Computed values

Compound	Symmetry	System	Functional	Result
hcp Co	P63/mmc	-0.8% biaxial strain in the (0001) plane	GGA-PBE	lowest optical phonon at the zone centre (negative if imaginary) 151.0 cm⁻¹
Ge3Si3N8	Imm2	+2.25% biaxial strain in the (100) plane	MACE-MPA-0 (machine-learned potential)	volume 9.6 Å³ per atom